Simulation summary

crystal; space group; case; method; remark; result; experiment
TiNb₂Mo; F4̄3m, no. 216; -; rSCAN; -; volume per atom 16.8 Å³ per atom; -
CaCdZnTe2Se; C2; -; r2SCAN; -; average electron effective mass 0.17 m_e; -
Ga₃BNAs₃; Cm, no. 8; -; r2SCAN; -; "cell parameter a 12.04 Å; lattice constant b 3.685 Å; cell parameter along the c axis 6.426 Å; mass per unit volume 5.414 g cm⁻³; average nearest-neighbor distance 2.041 Å; cell angle beta (conventional cell) 99.30 deg"; -
CaMgLaWO6; Cm; -; SevenNet-0 (machine-learned potential); -; incompressibility 115 GPa; -
CaNi₄O₈; R3̄m, no. 166; -; PBEsol; -; lowest zone-center optical phonon frequency (negative if imaginary) 137.9 cm-1; -
In2Ga2PAs3; R3m; at 1 GPa; PET-OMAD-S (machine-learned potential); without LO-TO splitting; highest Γ-point phonon frequency 322 cm-1; -
HfAuCoZn; F-43m; -; r2SCAN; not the ground state; lowest zone-center optical phonon frequency (negative if imaginary) 134.8 cm-1; -
SeOCl2; P21/m; -; DD-r2SCANH; -; calculated direct band gap 5.897 eV; -
KNbTe₂; P6₃/mmc, no. 194; -; PBEsol; -; Debye temperature from elastic constants 251.1 K; -
La2LiZnSi2; P-6m2; -; AM05; doubtful: it includes the strain energy of another functional's geometry; formation energy from the elements -0.55 eV atom⁻¹; -
15R-SiC; -; ε_[112̄0] = -1.6%, uniaxial; HSE06; -; "calculated direct band gap 4.198 eV; strain energy 4.215 meV/atom; uniaxial stress σ (positive in tension) -8.295 GPa"; unstrained SiC (cubic, F-43m): smallest direct gap = 6.0 eV (300 K)
HfMoVN₃; Imm2, no. 44; -; r2SCAN; -; formation energy from the elements -1.14 eV atom⁻¹; -
infinite-layer LaNiO₂; -; (100) biaxial strain, ε = -1%; MN15-L; -; magnetization M 0.16 μ_B/atom; -
Ca2Ag; I4/mcm; -; HSE06; without LO-TO splitting; highest Γ-point phonon frequency 172 cm-1; -
LiVS₃; P1, no. 1; -; PBEsol; doubtful: it relaxed to a cell whose proportions differ from the given one's by over 8%; volume per atom 21.1 Å³ per atom; -
GaAsS₄; I4̄, no. 82; pressure: 1.5 GPa; r2SCAN; -; "lowest zone-center optical phonon frequency (negative if imaginary) 98.96 cm-1; average electronic part of the relative permittivity 5.781; static refractive index n(0) averaged over directions 2.404; refractive index difference ne − no 0.083"; -
SrAu₂Sn; R3̄m, no. 166; -; SevenNet-0 (machine-learned potential); -; lowest zone-center optical phonon frequency (negative if imaginary) 49.43 cm-1; -
CaB₂TiO₆; R3̄c, no. 167; in the unit cell of CaB₂HfO₆; PBEsol; -; lowest zone-center optical phonon frequency (negative if imaginary) 51.21 cm-1; -
Ta3Ir5; Amm2; -; r2SCAN; -; "mass per unit volume 20.30 g cm⁻³; average nearest-neighbor distance 2.715 Å; cell parameter a 4.535 Å; lattice constant b 5.608 Å; cell parameter along the c axis 9.675 Å; average of the 12 shortest interatomic distances from the Ta site 2.800 Å"; -
CuAuAgIn; I4̄m2, no. 119; in the unit cell of PdAuAgIn; PBEsol; without LO-TO splitting; highest Γ-point phonon frequency 154 cm-1; -
Sc₆TaVO₂; Fm3̄m, no. 225; -; HSE06; -; calculated band gap 0.00 eV; -
AgAl3; P21/m; -; r2SCAN; -; DOS within ~0.2 eV of EF 0.331 states/eV per atom; -
NaOsF₆; R3̄m, no. 166; -; PBEsol+SOC; -; "largest atomic spin magnetic moment 2.017 μ_B; maximum magnitude of the site-projected orbital moment 0.144 μ_B"; -
HfTaNbMo₃; Cmm2, no. 35; -; HSE03; -; calculated band gap 0.00 eV; -
Sc₃Ru₂Ga; P4/mmm, no. 123; -; optPBE-vdW; -; volume per atom 17.5 Å³ per atom; -
LiO₂; Immm, no. 71; -; r2SCAN; -; "cell parameter a 3.803 Å; lattice constant b 4.905 Å; cell parameter along the c axis 5.808 Å; mass per unit volume 2.387 g cm⁻³; average nearest-neighbor distance 1.597 Å"; -
Rb₂AuH₅; I4mm, no. 107; (001) biaxial strain, ε = +1.2%; WC; -; "strain energy 0.467 meV/atom; average of the two in-plane principal stresses (tension taken as positive) 0.306 GPa"; -
Na₂ScSbTe₄; P2/m, no. 10; -; PBEsol; doubtful; total (electronic + ionic) dielectric constant 27.6; -
WSnSe₃Te; P3m1, no. 156; -; LDA; -; DOS within ~0.4 eV of EF 0.385 states/eV per atom; -
Al₃BN₂P₂; P4̄m2, no. 115; (001) biaxial strain, ε = +2.4%; LDA; -; volume per atom 12.8 Å³ per atom; -
SnSi2Ge3; Imm2; -; PET-OMAD-S (machine-learned potential); -; "VRH shear modulus G 34.10 GPa; Young's modulus E in the Hill approximation 87.36 GPa; Voigt-Reuss-Hill Poisson ratio ν_VRH 0.281; empirically estimated Vickers hardness 5.149 GPa; longitudinal wave speed cL in a polycrystal 4.904 km/s; polycrystalline transverse sound velocity 2.707 km/s"; -
ordered Cd₀.₈Zn₀.₂S; I4̄m2, no. 119; -; PET-OMAD-S (machine-learned potential); -; "elastic tensor component C44 27.25 GPa; Voigt-Reuss-Hill Poisson ratio ν_VRH 0.361; longitudinal wave speed cL in a polycrystal 4.318 km/s; polycrystalline transverse sound velocity 2.014 km/s; Debye temperature from elastic constants 235.5 K"; -